DFT results

Q: What does PET-OMAD-S (machine-learned potential) give for TlSrHg2 (Fm-3m) (remark: without LO-TO splitting)?
A: The highest-frequency Γ mode without LO–TO splitting is 111 cm-1.

Task: estimate the MACE-MPA-0 (machine-learned potential) result for Si3C (P-4m2) (remark: doubtful: it relaxed to a cell whose proportions differ from the given one's by over 8%; without LO-TO splitting).
Answer: highest-frequency Γ mode without LO–TO splitting 538 cm-1

Task: estimate the PBE result for InTaO3 (R32) (remark: without LO-TO splitting).
Answer: highest-frequency Γ mode without LO–TO splitting 781 cm-1

Q: What does r2SCAN give for WN2 (P-6m2) (+1% uniaxial strain along [1-100]) (remark: without LO-TO splitting)?
A: The highest-frequency Γ mode without LO–TO splitting is 1079 cm-1.

Task: estimate the PBE+D3(BJ) result for CaMg2Bi2 (P-3m1) (+1% biaxial strain in the (0001) plane, other dimensions held) (remark: without LO-TO splitting).
Answer: highest-frequency Γ mode without LO–TO splitting 236 cm-1

Task: estimate the GFN1-xTB (tight binding) result for HfZr3Se8 (P-3m1) (+1.6% biaxial strain in the (0001) plane, other dimensions held) (remark: doubtful: it relaxed to a cell whose proportions differ from the given one's by over 8%; without LO-TO splitting).
Answer: highest-frequency Γ mode without LO–TO splitting 208 cm-1

Q: What does MACE-MPA-0 (machine-learned potential) give for InSi2TaO8 (I-4m2) (remark: without LO-TO splitting)?
A: The highest-frequency Γ mode without LO–TO splitting is 978 cm-1.

Q: What does RPBE give for rock-salt ZrN (Fm-3m) (remark: without LO-TO splitting)?
A: The highest-frequency Γ mode without LO–TO splitting is 464 cm-1.